First-principles data

1. KRuTeO$_{6}$ in No. 149, neutral K interstitial (K$_{i}$), pure-element reservoirs, 27-atom supercell: hybrid DFT (HSE06) (remark: not the ground state; doubtful: it includes the strain energy of another functional's geometry) defect formation energy -2.66 eV
2. TaMoS$_{3}$Te in No. 6, neutral Ta vacancy (V$_{Ta}$) (4-fold site), pure-element reservoirs, 24-atom supercell: SevenNet-l3i5 (machine-learned potential) (remark: doubtful: it includes the strain energy of another functional's geometry) defect formation energy 3.45 eV
3. LaIr$_{2}$Al$_{3}$ in No. 63, neutral Ir-on-Al antisite defect (Ir$_{Al}$) (9-fold site), pure-element reservoirs, 24-atom supercell: hybrid DFT (HSE06) (remark: doubtful: it includes the strain energy of another functional's geometry) defect formation energy 1.08 eV
4. K2Cd3SnP4 in P1, neutral Cd-on-K antisite (6-fold site), 30-atom cell, from the pure elements: r²SCAN+rVV10 defect formation energy 2.28 eV
5. InAl$_{3}$B$_{4}$As$_{8}$ in No. 8, neutral As vacancy (V$_{As}$) (site 1 of 8), pure-element reservoirs, 48-atom supercell: hybrid DFT (HSE06) (remark: doubtful: it includes the strain energy of another functional's geometry) defect formation energy 1.71 eV
6. Rb$_{2}$FeSe$_{2}$O$_{6}$ in No. 166, neutral Se vacancy (V$_{Se}$), pure-element reservoirs, 44-atom supercell: DFT-PBEsol defect formation energy 0.82 eV
7. Ba2Pd4ZnAs3 in P-4m2, neutral Zn-on-As antisite (5-fold site), 30-atom cell, from the pure elements: hybrid DFT (HSE06) (remark: doubtful: it includes the strain energy of another functional's geometry) defect formation energy 0.55 eV
8. LaTeO$_{4}$F in No. 12, neutral O vacancy (V$_{O}$) (site 1 of 3), pure-element reservoirs, 28-atom supercell: MACE-MPA-0 (machine-learned potential) defect formation energy 0.77 eV
9. SrRhGe$_{3}$ in No. 107, neutral Ge vacancy (V$_{Ge}$) (4-fold site), pure-element reservoirs, 25-atom supercell: PET-OMat-S (machine-learned potential) defect formation energy 1.39 eV
10. Ti$_{12}$InSn$_{3}$ in No. 47, neutral Ti vacancy (V$_{Ti}$) (site 3 of 5), pure-element reservoirs, 32-atom supercell: DFT (LDA) (remark: doubtful: it includes the strain energy of another functional's geometry) defect formation energy 2.19 eV
11. WMo$_{2}$S$_{6}$ in No. 8, neutral Mo vacancy (V$_{Mo}$), pure-element reservoirs, 36-atom supercell: rVV10 defect formation energy 6.23 eV
12. Sr$_{3}$Ag$_{2}$In$_{9}$ in No. 12, neutral In interstitial (In$_{i}$), pure-element reservoirs, 28-atom supercell: PET-OMAD-S (machine-learned potential) defect formation energy 1.24 eV
13. Cd$_{4}$Hg$_{2}$SeTe$_{5}$ in No. 156, neutral Te-on-Hg antisite defect (Te$_{Hg}$) (next to 1 Se and 3 Te), pure-element reservoirs, 36-atom supercell: DFT-PBEsol defect formation energy 1.57 eV
14. Pt3NiCuAl7 in Amm2, neutral Al vacancy (site 2 of 5), 24-atom cell, from the pure elements: DFT-PBEsol defect formation energy 2.53 eV
15. In4Ga4SeTe7 in Pm, neutral Ga vacancy (site 1 of 4), 32-atom cell, from the pure elements: PET-MAD-S 1.6 (machine-learned potential) (remark: doubtful: it includes the strain energy of another functional's geometry) defect formation energy 1.79 eV
16. HgMnF$_{6}$ in No. 148, neutral F vacancy (V$_{F}$), pure-element reservoirs, 32-atom supercell: DFT-PBEsol defect formation energy 3.04 eV
17. In2BPAs2 in Imm2, neutral B vacancy, 30-atom cell, from the pure elements: PET-MAD-S 1.6 (machine-learned potential) defect formation energy -0.28 eV
18. MgY2Pt3Ge4 in P-4m2, neutral Y vacancy, 30-atom cell, from the pure elements: MS-B86bl (remark: doubtful: it includes the strain energy of another functional's geometry) defect formation energy 4.51 eV
19. Zr10AlSnSb4 in C2, neutral Zr vacancy (6-fold site), 32-atom cell, from the pure elements: hybrid DFT (HSE06) (remark: doubtful: it includes the strain energy of another functional's geometry) defect formation energy 1.80 eV
20. B1 KH, neutral K vacancy (V$_{K}$), 32-atom supercell, K-rich conditions: DFT (LDA) (remark: doubtful: it includes the strain energy of another functional's geometry) defect formation energy 3.42 eV
21. HfPd$_{5}$Zn in No. 123, neutral Pd interstitial (Pd$_{i}$), pure-element reservoirs, 28-atom supercell: DFT (r2SCAN) defect formation energy 0.02 eV
22. V$_{2}$Mn$_{3}$CoSi$_{2}$ in No. 160, neutral vanadium-on-Co antisite defect, pure-element reservoirs, 32-atom supercell: DFT (r2SCAN) defect formation energy 0.68 eV
23. La$_{5}$ZnPb$_{3}$ in No. 193, neutral Pb-on-Zn antisite defect (Pb$_{Zn}$), pure-element reservoirs, 36-atom supercell: PET-OMat-S (machine-learned potential) defect formation energy -0.47 eV
24. SrIn$_{2}$N$_{2}$ in No. 194, neutral Sr vacancy (V$_{Sr}$), pure-element reservoirs, 40-atom supercell: DFT-PBEsol (remark: doubtful) defect formation energy 4.84 eV